DFT results

According to HSE (25% exact exchange in Si, 33% in Ge), Ge with 45% Si, doped with 10^17.8 cm⁻³ Al, grown at 600 °C with 10^−1 bar of hydrogen, annealed at 300 °C has an acceptor level above the valence band maximum of 0.0226 eV.
According to r²SCAN, ScTaN2 in P63/mmc has a G of 211 GPa and a Young's modulus E of 511 GPa.
According to r²SCAN, monoclinic NpAsS in P2<sub>1</sub>/m, #11 (remark: the magnetic order is undecided) has a magnetic moment of 1.32 μ_B/atom.
According to r²SCAN, the (101) surface of Th2SbN2 in I4/mmm has an E<sub>vac</sub> − E<sub>F</sub> of 3.99 eV.
According to VASP (PBEsol with hybrid band edges), 4H-SiC with aluminum and tin doping concentrations of 10^20.5 and 10^17.2 cm^-3, respectively, grown at 1950 °C, an anion share of 1 and a hydrogen pressure of 10^−1 bar (remark: hydrogen from H2 or its compound with the anion, whichever gives it the lower chemical potential; in holes, at the solubility limit) has a log10 of the maximum achievable doping in cm⁻³ of 17.60.
According to r2SCAN+rVV10, a (100)-oriented surface of monoclinic RhSeF in C2/m, #12 has a surface energy σ of 0.20 J/m².
At the r2SCAN+rVV10 level, hexagonal NaBaSb in P-62m, #189 shows a density of 4.47 g/cm³, an energy above the convex hull of competing phases of -80 meV/atom and an E<sub>coh</sub> per atom of 3.12 eV atom⁻¹.
At the DFT code (PBEsol) level, BN: monolayer hexagonal BN with 3 C and 1 O added, and 3 B removed, structure 0f2aa3 shows an E − E<sub>initial</sub> of -4.53 eV.
According to r2SCAN+D4, B2SeS in C2/m has a volume per atom of 15.1 Å³/atom.
At the r²SCAN level, cubic Li<sub>2</sub>SrCaH<sub>6</sub> in Fm-3m, #225 shows a magnetic moment of 0.00 μ_B/atom.
According to r²SCAN, tetragonal NaHf<sub>2</sub>Pd<sub>2</sub> in I4/mmm, #139 (non-spin-polarized) has a density of 9.83 g/cm³, an E<sub>coh</sub> per atom of 4.83 eV atom⁻¹ and a density of states at the Fermi energy of 0.47 per eV per atom.
According to our DFT code (PBEsol), SiC: 4H-SiC with 3 Cl and 1 Si added, in charge state +2, structure 4f125a has an E − E<sub>initial</sub> of 3.03 eV.
At the r2SCAN+rVV10 level, a (211)-oriented surface of Cr3Si-type Ti<sub>3</sub>Pt shows a surface energy σ of 2.44 J/m².
At the HSE06 level, schafarzikite-type zinc antimonite shows a calculated electronic band gap of 3.62 eV.
According to r2SCAN+rVV10, double perovskite strontium aluminum niobate has a volume per atom of 11.7 Å³/atom.
According to r²SCAN, SmMgNi4 in F-43m has a formation energy of -0.31 eV atom⁻¹.
According to B3LYP-D3(BJ), HF + O=C(O)C(F)(F)Cl (240 °C, 15000 Pa) (remark: the pressure is the additive's, beside 1,000 Pa of HF) has a helper's saddle-point energy on nitride of -0.45 eV and an oxide TS energy (with additive) of 0.22 eV.
At the r²SCAN level, InSbO4 in P2/c shows a formation energy of -1.71 eV atom⁻¹.
At the DFT code (r2SCAN, Freysoldt) level, Si in Al43Ga5N48 at +1.5% strain shows a (+/−) level depth of -0.340 eV, an effective correlation energy U_eff of 0.789 eV and a vertical (optical) ionisation energy of 1.05 eV.
According to r²SCAN, SrRu2Si2 in I4/mmm has a magnetic moment of 0.00 μ_B/atom.
According to rev-vdW-DF2, monoclinic zinc phosphorus trisulfide in C2/m, #12 has a formation energy of -0.45 eV atom⁻¹.
At the r²SCAN level, cubic CuPt<sub>2</sub>S<sub>4</sub> in Fd-3m, #227 shows a volume per atom of 17.7 Å³/atom.
At the r²SCAN level, the (112) surface of YbPt2Si2 in I4/mmm shows an E<sub>vac</sub> − E<sub>F</sub> of 4.32 eV.
According to r²SCAN, a (11-20)-oriented surface of WC-type ZrSe has a surface energy σ of 1.54 J/m².